{"compound": "thermal ALD of Ir on Ir(211) from Ir(MeCp)(chd), then O3", "system": "doses: 10 Pa for 2 s then 100 Pa for 10 s, with 5 s purges, chd: 1,3-cyclohexadiene", "method": "a mean-field microkinetic model on r2SCAN+rVV10//rev-vdW-DF2 (worse than guessing on published processes)", "remark": "this model missed its lab check; every site acts as a step edge in the model; the precursor already loosens a ligand as it lands; the model has no sink for the precursor's carbon, so any that stays limits growth; crowding rests on a rough rule; saturation is unsure, as dense layers rebuild the surface; no growth of Ir, with solid IrO2 favoured; that may be false, as this functional puts deposition too far uphill; not yet steady", "net Ir growth per cycle (200 °C) [atoms/nm²]": 0.077}